The band of the bend of OH bonded to Si (the 2nd highest in wavenumber of 3 such; one mode per cell) at the reacting site after the step O-H* + O-MoOCl3* → (O)2MoOCl2* + HCl (earlier: MoOCl4 binds at O-H and loses Cl as HCl) on amorphous SiO$_2$ with a surface OH density of 4.1 nm⁻² (1.5 nm² cell) was studied in r²SCAN+rVV10 (remark: not checked against measurements; one small patch, and a learned potential made the glass; the product may have lower forms), where its surface-normal component of the infrared intensity per cell equals 69 km/mol.